Compound	Space group	Case	Theory	Remark	Result
CdMgO2	R-3m	Li-on-Mg substitution, in the growth that favours it most	r2SCAN with HSE06 band edges	-	formation energy with Fermi level at valence band top (charge +1) 1.36 eV; formation energy with Fermi level at valence band top (charge 0) 1.40 eV; formation energy with Fermi level at valence band top (charge -1) 2.10 eV
ScHf2NiIr2Al3	Amm2	(011) surface, ending in half a plane of Al over HfNiAl, Al and Ir and, on the other side, ending in half a plane of Al over Ir	DFT-r2SCAN	-	mean surface energy 2.11 J/m²; mean tensile surface stress averaged over directions 1.1 N/m
Al7GaO12(01-12)	R-3	terminated by a half layer of O, with 4 O and 4 Al beneath, from the bulk band edges	DFT-HSE06	-	electron affinity 2.28 eV
NbAlSr4O8	P2_1/c	Li-on-Sr substitution, site 4e at 0.21 0.22 0.55	r2SCAN with HSE06 band edges	further charges may be stable	transition level above valence band (0/-1) 1.27 eV; transition level below conduction band (0/-1) 3.33 eV
ZnSrPF	P4/nmm	La-on-Sr substitution, in the growth that favours it most	r2SCAN with HSE06 band edges	further charges may be stable	formation energy with Fermi level in mid gap -0.14 eV
Sc5NiPd4	P4/mmm	(001) surface, ending in Pd over Sc, Pd, Sc, Pd, Sc and Pd	DFT-r2SCAN	-	work function 4.49 eV
Ti3Sn	Cmcm	(001) surface, ending in Ti3Sn over Ti3Sn	DFT-r2SCAN	-	outer atoms move out from slab middle (Ti) -0.10 Å; outer atoms move out from slab middle (Sn) 0.22 Å
α-Gd2NCl3(110)	-	terminated by a half layer of Cl, with Cl, pattern: 2 of 2 that end so beneath, from the bulk band edges	DFT-HSE06	-	electron affinity 2.33 eV
Sr2BaF6	I4/mmm	Ba vacancy	r2SCAN with HSE06 band edges	further charges may be stable	zero phonon line (electron capture at charge -1) 5.47 eV; relaxation energy (electron capture at charge -1) 2.94 eV; mean phonon energy (electron capture at charge -1) 45 meV; lower bound on the Huang Rhys factor (electron capture at charge -1) 66.1; classical barrier to nonradiative capture (electron capture at charge -1) 0.54 eV; emission peak if radiative (electron capture at charge -1) 2.53 eV
C12H10O2PbS2	P2_1/c	-	r2SCAN+rVV10	-	exfoliation energy 38.7 meV/Å²; exfoliation energy 28 meV/atom; layer ionisation energy 4.59 eV
ZrNb3P6O24(10-14)	R3	Nb2O4-terminated, with O beneath, from the bulk band edges	DFT-HSE06	-	electron affinity 4.96 eV
MgGe2O5	P-1	(001) surface, ending in half a plane of GeO2 over O, from the bulk band edges	DFT-r2SCAN	-	ionization potential 7.56 eV
Ba3Sb4O	P21/c	(001) surface, ending in Ba over Ba and Sb, from the bulk band edges	DFT-HSE06	-	ionization potential 2.71 eV
MgDy2Ge2(100)	P4/mbm	terminated by a half layer of Mg, with Ge beneath	DFT-r2SCAN	-	tensile surface stress averaged over directions 0.7 N/m
Zn0.75Ni0.25TiO3	R-3	disordered solid solution	r2SCAN+U	-	mean nearest neighbour distances (Ni–O) 2.09 Å; mean nearest neighbour distances (Zn–O) 2.12 Å
Ga2Ba3N4(001)	Pnna	terminated by 3 Ba, with 2 N beneath	DFT-r2SCAN	-	empty surface states below conduction bottom 0.89 eV; tensile surface stress averaged over directions 1.5 N/m